First-principles data

Fe5Co3Pd2 (space group #123)
functional: PET-OMat-S (machine-learned potential)
shear modulus (VRH average): 70.55 GPa
isotropic Young's modulus in the Voigt–Reuss–Hill (VRH) scheme: 185.7 GPa
elastic tensor component C11: 233.8 GPa
elastic tensor component C12: 114.3 GPa
elastic tensor component C13: 147.5 GPa
elastic tensor component C33: 229.6 GPa

CaAuAgIn (space group #216)
functional: SG4
elastic tensor component C44: 33.29 GPa
polycrystalline Poisson's ratio ν (Hill average): 0.361
longitudinal wave velocity of the polycrystalline aggregate: 3.319 km/s
polycrystalline transverse sound velocity: 1.548 km/s
θ_D from the mean sound velocity: 189.1 K

Ga2BN3 (space group #38)
functional: rev-vdW-DF2
remark: doubtful: the cell and its end members may not have kept one structure
E_mix (ref. BN and GaN, both P-6m2): 67.27 meV atom⁻¹

CaPt2ZnSi (space group #129), point defect V_Si^0, 30-atom simulation cell
functional: HSE12s
average DOS within approximately ±0.4 eV of the Fermi level: 0.359 states/eV per atom

ZnCr2SnO6 (space group #146), point defect F_O (site 2 of 2), on 1 of 24 sublattice sites
functional: r2SCAN meta-GGA
computed largest energy gap near the Fermi level: 1.764 eV
computed energy separation between the highest filled and lowest empty states: 0.000 eV

Sr3Au4Al2 (space group #12), (010) surface plane, slab thickness = 9.1 Å
functional: HISS
computed electronic band gap: 0.00 eV

NaAlSe2 (space group #122)
functional: DFT (PBEsol)
harmonic average of the effective mass of holes over crystal directions: 0.547 m₀
shear modulus (VRH average): 9.30 GPa
isotropic Young's modulus in the Voigt–Reuss–Hill (VRH) scheme: 25.25 GPa
elastic tensor component C11: 67.17 GPa
elastic tensor component C12: 24.90 GPa
elastic tensor component C13: 26.45 GPa

MgHg2Zn2Te5 (space group #8), point defect Hg_Zn^0 (site 1 of 2), 30-atom simulation cell
functional: DFT (PBEsol)
computed energy separation between the highest filled and lowest empty states: 0.173 eV

Sc2InS (space group R-3m)
functional: r²SCAN+D3(BJ)
mean atomic volume: 20.5 Å³/atom

Sr2Sc2Bi2S (space group #139), (100) surface plane, slab thickness = 4.9 Å
functional: DFT-LDA
average DOS within approximately ±0.2 eV of the Fermi level: 1.320 states/eV per atom

Sc3Pd2Cu (space group #164)
functional: r2SCAN meta-GGA
mean atomic volume: 17.6 Å³/atom

SrMgPd4Sn2 (space group R-3m), (11-20) surface, 11.3 Å film
functional: r²SCAN+D3(BJ)-ATM
WF: 3.91 eV